First-principles data

monoclinic (P21/c) ZrO2 with La on 3.12% of the cation sites and H on 1.56% of the anion sites, stress-free, one quasi-random Zr31LaO63H cell / r2SCAN+rVV10 / average AIM (Bader) charge of La 2.12 e / average AIM (Bader) charge of Zr 2.68 e / average AIM (Bader) charge of O -1.34 e / average AIM (Bader) charge of H -0.62 e
t-phase HfO₂ (P42/nmc) with 12.5 cation % La filled layer by layer into adjacent cation planes stacked along [010] of the polar phase and compensating vacancies at 3.12% of the O positions, stress-free, Hf28La4O62 cell / r2SCAN+rVV10 (remark: the tetragonal cell is distorted, and is tetragonal only on average) / average AIM (Bader) charge of La 2.15 e / average AIM (Bader) charge of Hf 2.72 e / average AIM (Bader) charge of O -1.37 e